Simulation summary

Calculations on breakdown of AlH2(CH3) already adsorbed on Al/Ru-terminated RuAl(110) into AlH2* and CH3* with r²SCAN+rVV10//rev-vdW-DF2 (remark: the same calculation in rev-vdW-DF2 missed its lab check; the barrier may be far too high, as the path may not begin at the reactant's lowest pose; no saddle, as the path falls straight to the products; the slab's lower magnetic state isn't used) yield an E_max(proposed path) − E(gas-phase reactant) of -3.10 eV. With optB88-vdW//rev-vdW-DF2, we obtain for the reaction Ru(EtCp)(dmpd)* → Ru(dmpd)* + (EtCp)* on Ru(10-15) precovered with 5.9 CO per nm² (1.69 nm² cell, dmpd: 2,4-dimethylpentadienyl) (remark: the same calculation in rev-vdW-DF2 missed its lab check on clean surfaces' barriers; any barrier to entering the layer is left out; no saddle was found on the path) an E_max(proposed path) − E(gas-phase reactant) of -3.64 eV.